At the r2SCAN meta-GGA level, Sc4Ru2In5 (P2/m) shows a ΔHf of -0.5 eV atom⁻¹. According to r2SCAN meta-GGA, BaPt(BO3)2 (R-3) has an electron band mass of 2.20 m_e. According to r2SCAN meta-GGA, Sr2Pt2Au (C2/c) has an ε1 at 633 nm of 1.9 and an ε″(633 nm) of 15. At the r2SCAN meta-GGA level, PdGa2Al8 (C2/m) shows a C_abs/V of a small sphere in water (400–700 nm) of 5.0 μm²/μm³ and a C_abs/V of a small sphere in water (700–1350 nm) of 1.3 μm²/μm³. According to r2SCAN meta-GGA, LuYN2 (R-3m) has a Lu 5d electron count per atom (filled states) of 1.4, a VBM-referenced center of mass of the occupied Lu 5d partial DOS of -2.32 eV, a Lu 4f electron count per atom (filled states) of 14, a VBM-referenced center of mass of the occupied Lu 4f partial DOS of -3.14 eV, an Y 4d electron count per atom (filled states) of 1.4 and a VBM-referenced center of mass of the occupied Y 4d partial DOS of -2.30 eV. According to r2SCAN+U, CaCoTeO5 (C2/c) has a conduction-band density-of-states effective mass of 0.48 m_e, an effective conduction band density of states (300 K) of 8.4e+18 cm⁻³, an energy of the next same-spin conduction band above the lowest conduction band of 1.17 eV, a hole effective mass mh* of 22 m_e, a valence band DOS mass of 17 m_e and a Nv at 300 K of 1.7e+21 cm⁻³. At the r2SCAN meta-GGA level, SrYF5 (P4/mmm) shows a r2SCAN band gap before spin-orbit correction of 7.09 eV. At the r2SCAN meta-GGA level, Sr2Ni3PdSn4 (P-4m2) shows an ε1 at 633 nm of -6.3 and an ε″(633 nm) of 10. At the r2SCAN meta-GGA level, PdPtSn2 (P2_1/m) shows an interband imaginary permittivity ε″ at 0.5 eV of 83, an interband imaginary permittivity ε″ at 0.75 eV of 59, an interband imaginary permittivity ε″ at 1 eV of 38, an interband imaginary permittivity ε″ at 1.25 eV of 28, an interband imaginary permittivity ε″ at 1.5 eV of 24 and an interband imaginary permittivity ε″ at 2 eV of 16. According to r2SCAN meta-GGA, La4YAu5 (P4/mmm) has an elastic constant C11 of 101 GPa, an elastic constant C12 of 60.2 GPa, an elastic constant C13 of 61.8 GPa, an elastic constant C33 of 110 GPa, an elastic constant C44 of 20.1 GPa and an elastic constant C66 of 23.7 GPa. According to r2SCAN meta-GGA, Pd4PtAu3 (I4/mmm) has a density of states at the Fermi level of 0.69 per eV per atom. According to r2SCAN meta-GGA, Ag5Al2 (Immm) has an interband imaginary permittivity ε″ at 0.5 eV of 58, an interband imaginary permittivity ε″ at 0.75 eV of 59, an interband imaginary permittivity ε″ at 1 eV of 45, an interband imaginary permittivity ε″ at 1.25 eV of 31, an interband imaginary permittivity ε″ at 1.5 eV of 25 and an interband imaginary permittivity ε″ at 2 eV of 17. At the r2SCAN+rVV10 shifted to the HSE06 gap level, PaO2Cl (Cmcm) shows a threshold energy for direct absorption of 1 per micrometer of 4.65 eV, a calculated absorption onset relative to the band gap of 0.29 eV, a threshold energy for direct absorption of 10 per micrometer of 4.73 eV, an α_direct at λ = 589 nm of 0.00 per μm and a maximum theoretical PV efficiency for a 0.5-micrometer-thick absorber (direct absorption only) of 0.0 %. At the r2SCAN+rVV10 level, Sn-119 Moessbauer spectrometry of GaSnON (Pca2_1) shows a Sn IS vs. CaSnO3 or SnO2 of 2.74 mm/s, a Mössbauer quadrupole splitting of tin of 2.35 mm/s, an EFG Vzz (Sn) of -27.9 ×10²¹ V/m² and an asymmetry parameter η of the Sn EFG tensor of 0.28. According to r2SCAN+rVV10, wurtzite mercuric telluride has a B0 of 43 GPa. In the lab, HgTe (zincblende, F-43m) shows a bulk modulus of 47.5 GPa (low-temperature limit). At the r2SCAN meta-GGA level, SrNi6In6 (Immm) shows a spectral width of the hyperbolic regime of 0.00 eV and a mean interband ε″ (800–2500 nm) of 41. According to r2SCAN meta-GGA, YRh2Zn3 (Cmcm) has a spectral width of the hyperbolic regime of 0.00 eV and a mean interband ε″ (800–2500 nm) of 36. According to r2SCAN meta-GGA, Pd8As2Te (C2/m) has an elastic constant C44 of 32.5 GPa, an elastic constant C55 of 24.9 GPa, an elastic constant C66 of 52.6 GPa, an elastic constant C15 of -13.7 GPa, an elastic constant C25 of 9.7 GPa and an elastic constant C35 of -4.5 GPa. At the r2SCAN meta-GGA level, Y5Rh2Sb (I4/mcm) shows an interband imaginary permittivity ε″ at 3 eV of 13 and an interband imaginary permittivity ε″ at 5 eV of 7.4. At the r2SCAN meta-GGA level, BaRh3As2 (C2/m) shows a density of states at the Fermi level of 0.58 per eV per atom. According to r2SCAN meta-GGA, MnIr5 (Cmmm) has a shear modulus of 194 GPa, a modulus of elasticity in tension of 481 GPa, a lateral contraction ratio ν of 0.24, a crystallographic density Dx of 20 g/cm³, a modulus of hydrostatic compression of 307 GPa and an elastic anisotropy index Aᵁ of 0.24. At the r2SCAN+rVV10 level, K2PaNpTe4 (P2/m) shows a magnetic moment on the protactinium atom of 1.46 Bohr magnetons and a magnetic moment on the neptunium atom of 3.92 Bohr magnetons. According to r2SCAN meta-GGA, PbCr3S5 (C2/m) has a calculated bandgap of 0.0 eV. At the r2SCAN meta-GGA level, Ca2Co5B4 (Fmmm) shows a dNN(Co–B) of 1.97 Å and a dNN(Ca–B) of 2.81 Å. At the r2SCAN meta-GGA level, Pd5AlSn (P4/mmm) shows a DOS at EF with SOC of 0.31 per eV per atom. According to r2SCAN meta-GGA, Mg3TiPt2 (Fd-3m) has a ħω_p (intraband, unscreened) of 2.66 eV, an energy of the lowest-lying plasmon of 12.06 eV, a quasi-static Q_LSPR (−ε1/ε2) at 633 nm of 0.09, a solar-weighted absorptance of an optically thick sample of 41 %, a luminous transmittance T_lum for a 10 nm thin film of 18 % and a mean interband ε″ (800–2500 nm) of 35. According to HSE06 hybrid DFT, Mg2AsI (R-3m) has a calculated min. direct gap of 1.95 eV, a calculated energy gap including spin-orbit interaction of 1.11 eV and a calculated minimum direct band gap with spin-orbit coupling of 1.89 eV. According to r2SCAN meta-GGA, ScPt9Sb2 (P4/mmm) has a DOS at EF with SOC of 0.42 per eV per atom. According to r2SCAN meta-GGA, LaNi9Si4 (I4/mcm) has a Si 3p electron count per atom (filled states) of 3.1 and an occupied Si 3p band center relative to the Fermi level of -4.55 eV. According to r2SCAN meta-GGA, Fe2Ge3 (R-3c) has an average volume of iron atoms by Bader partitioning of 12.2 Å^3 and an average volume of germanium atoms by Bader partitioning of 17.8 Å^3. According to HSE06 hybrid DFT, Y(SeO3)2 (P21/c) has a calculated min. direct gap of 1.48 eV. According to r2SCAN meta-GGA, K2CdP2O6 (C2/m) has a ΔHf of -2.2 eV atom⁻¹.